First-principles data

Cu₃IrMg₂ (R-3m, no. 166), (01-12) facet by r2SCAN meta-GGA -> surface energy 1.56 J/m²
K₆MgO₄ (P6₃mc, no. 186), (21-30) facet by r2SCAN meta-GGA -> surface energy 0.36 J/m²
RhW (Pmma, no. 51), (001) facet by r2SCAN meta-GGA -> surface energy 2.38 J/m²
Th6Mn23-type Y6Fe23 (Fm-3m), (111) surface by r2SCAN meta-GGA -> surface energy 1.74 J/m²
Hg8Zn3NiTe12 (P1), (10-1) surface by r2SCAN+rVV10 (remark: may be polar) -> surface energy 0.40 J/m²
Co₅Sc₄Ti (P4/mmm, no. 123), (105) facet by r2SCAN meta-GGA -> surface energy 1.96 J/m²
Sc6Ni16Ge7 (Fm-3m), (311) surface by r2SCAN meta-GGA -> surface energy 1.99 J/m²
MgPtBi (F-43m), (331) surface by r2SCAN meta-GGA -> surface energy 0.84 J/m²